Calculated properties

With r²SCAN, we obtain for orthorhombic K2Pd3Se4 (Fmmm, orthorhombic) a net magnetization of 0.00 μ_B/atom.
Calculations on cubic Na2MnAlH6 (Fm-3m, cubic) with r²SCAN (remark: the magnetic order is undecided) yield a net magnetization of 0.43 μ_B/atom.
Calculations on Au2Se (Pn-3m) with r2SCAN+rVV10 yield a net magnetization of 0.00 μ_B/atom.
Calculations on tetradymite (Bi2Te2S) (R-3m) with r2SCAN+D4 yield a net magnetization of 0.00 μ_B/atom.
Calculations on tetragonal Ba5Pb11F32 (I4/mmm, tetragonal) with PBE0 yield a net magnetization of 0.00 μ_B/atom.
With r²SCAN, we obtain for tetragonal CaP2N4 (I-4, tetragonal) a net magnetization of 0.00 μ_B/atom.
With GGA-PBEsol, we obtain for orthorhombic Ti5Be2B4 (Immm, orthorhombic) a net magnetization of 0.00 μ_B/atom.
Calculations on trigonal K3Sb4As3 (P-3, trigonal) with GGA-PBE yield a net magnetization of 0.00 μ_B/atom.
With GGA-PBE, we obtain for Rh2FeSn (I4/mmm) a net magnetization of 0.98 μ_B/atom. As measured, Rh2FeSn (I4/mmm) has a saturation moment per atom of 0.76 μB (tetragonally distorted Heusler, from low-field study).
Calculations on monoclinic TlRu2VO8 (C2, monoclinic) with r²SCAN yield a net magnetization of 0.00 μ_B/atom.
With r2SCAN+rVV10, we obtain for tetragonal Ba4O2TeSe (P4mm, tetragonal) a net magnetization of 0.00 μ_B/atom.
With r²SCAN, we obtain for monoclinic IrF5 (C2/c, monoclinic) a net magnetization of 0.00 μ_B/atom.
Calculations on cubic BaGeF6 (Fm-3m, cubic) with GGA-PBE yield a net magnetization of 0.00 μ_B/atom.
Calculations on K3AuO (Cmcm) with r²SCAN yield a net magnetization of 0.00 μ_B/atom.
With r²SCAN, we obtain for orthorhombic V2B (Cmcm, orthorhombic) a net magnetization of 0.00 μ_B/atom.
Calculations on hexagonal Ir3Pt2Cu3 (P-6m2, hexagonal) with r²SCAN yield a net magnetization of 0.00 μ_B/atom.
With r2SCAN+D4, we obtain for monoclinic AgBiS2 (C2, monoclinic) a net magnetization of 0.00 μ_B/atom.
With r²SCAN, we obtain for tetragonal TiFeCo4Si2 (P4/mmm, tetragonal) a net magnetization of 1.00 μ_B/atom.
With r²SCAN, we obtain for cubic Hf3Pt3Sb4 (I-43d, cubic) a net magnetization of 0.00 μ_B/atom.
With r²SCAN, we obtain for orthorhombic Li2CdMn4N4 (Pmm2, orthorhombic) (remark: the magnetic order is undecided) a net magnetization of 0.00 μ_B/atom.
Calculations on orthorhombic Ba2HgP2 (Cmc21, orthorhombic) with r2SCAN+rVV10 yield a net magnetization of 0.00 μ_B/atom.
With r2SCAN+rVV10, we obtain for rhombohedral NbMo2Te5I (R3m, rhombohedral) a net magnetization of 0.00 μ_B/atom.
Calculations on Ra2BiO4 (Cmmm) with r²SCAN yield a net magnetization of 0.00 μ_B/atom.
Calculations on tetragonal PbSe (I41/amd, tetragonal) with r2SCAN+rVV10 yield a net magnetization of 0.00 μ_B/atom.